Compound & System & Method & Remark & Quadrupole coupling C_Q of ¹⁷O [MHz] \\
\hline
amorphous In-Ga-Zn oxide (In:Ga:Zn = 2:1:3) & O atom (bonded to 1 In, 1 Ga and 2 Zn at 1.94 to 2.27 Å), defect-free, quenched sample 6 & LAK on r2SCAN geometries & such values missed their lab check; a learned potential made the glass; the sign means little, as η is near 1 & 1.92 \\